First-principles data

underdense amorphous InGaZnO₄ of density 5.24 g/cm³, O atom (bonded to 1 In, 1 Ga and 1 Zn; 2.54 Å from the defect) at interstitial H (charge -1; as a hydroxyl; nearest metals Ga at 2.5 Å, In at 2.6 Å, In at 2.8 Å, In at 2.8 Å and In at 3.1 Å)
functional: LAK on r2SCAN geometries
remark: such values missed their lab check; a learned potential made the glass; metals trap two of the electrons, and in HSE06 such forms are almost never as stable as charge +1
quadrupole coupling C_Q of ¹⁷O: 4.18 MHz